Crystal  Theory  Remark  Atomic adsorption energy with respect to the isolated atom (negative means binding) [eV]
a single Na adatom on monolayer 1T-PtS2  rev-vdW-DF2  the same calculation in r2SCAN+rVV10 missed its lab check on metal adatoms  -1.789
adsorbed Mo monomer on ML 1T-SnS2  rev-vdW-DF2  the same calculation in r2SCAN+rVV10 missed its lab check on metal adatoms  -5.646
Co₁ on 3% biaxially strained (tensile) graphene  GGA-PBEsol  the same calculation in r2SCAN+rVV10 missed its lab check on metal adatoms  -2.141
Os/MgO(100) (single adatom, bare surface)  rev-vdW-DF2  the same calculation in r2SCAN+rVV10 missed its lab check on metal adatoms; functionals disagree on its spin  -1.595
adsorbed Al monomer on ML 1T-HfSe2  r2SCAN+rVV10  this method missed its lab check on metal adatoms; may depend on the cell and k-mesh  -2.302
F monomer on Ni(100)  RPBE  not checked against measurements  -3.903
a single Pt adatom on Ru(0001) under 1.5% of biaxial compression  GGA-PBEsol  the same calculation in r2SCAN+rVV10 missed its lab check on metal adatoms  -5.760
Fe/InP(110) (single adatom, bare surface)  HSE06+D3(BJ)//r2SCAN+rVV10  the same calculation in r2SCAN+rVV10 missed its lab check on metal adatoms; the adatom is metastable, as it's lower once it enters or rearranges the surface; it lies within the top layers, so is no ordinary adatom; D3's coefficients switch near this geometry; functionals disagree on its spin  -2.009
Ag₁ on the siloxane-bridged α-quartz SiO2(0001) surface  GGA-PBEsol  the same calculation in r2SCAN+rVV10 missed its lab check on metal adatoms; a lower site may have been missed  -0.041
Cl/RuAl(110) (single adatom, bare surface)  rev-vdW-DF2  not checked against measurements  -3.698
isolated Pb atom on a single MoSe2 layer  rev-vdW-DF2  the same calculation in r2SCAN+rVV10 missed its lab check on metal adatoms  -1.080
S monomer on Ir(100)  r2SCAN+rVV10  not checked against measurements  -6.249
single Ti adatom on single-layer WSe2 with its in-plane lattice constant expanded by 3% in both directions  r2SCAN+rVV10  this method missed its lab check on metal adatoms  -1.694
B monomer on Ta(110)  GGA-PBEsol  not checked against measurements  -6.852
isolated Ni atom on a single WS2 layer  GGA-PBEsol  the same calculation in r2SCAN+rVV10 missed its lab check on metal adatoms  -3.805
lone Mn atom adsorbed on Cu(111) with both in-plane lattice constants expanded by 1.5%  RPBE  the same calculation in r2SCAN+rVV10 missed its lab check on metal adatoms  -2.050